DFT results

According to r2SCAN ΔSCF on r2SCAN+rVV10 geometries, a surface Ir atom (bonded to 9 Ir, and to Mo of the adsorbate; 0.1 Å above the adsorbate-free surface's top heavy atom) beside reacted MoOCl4 (split into Cl3MoO (on Ir) and Cl (on Ir)) on bare Ir(111) surface (coverage 0.98 per nm²) (remark: its lab check passed, but had no case like this; other products may be lower) has an Ir 4f7/2 BE (vs. E_F, one-point calibration to experiment) of 60.70 eV, an Ir 4f7/2 binding energy shift relative to the substrate peak of -0.10 eV, an Ir 4f7/2 initial-state shift vs. the substrate line of -0.25 eV and an Ir 4f7/2 XPS shift due to final-state effects, measured from the substrate's own peak of 0.15 eV.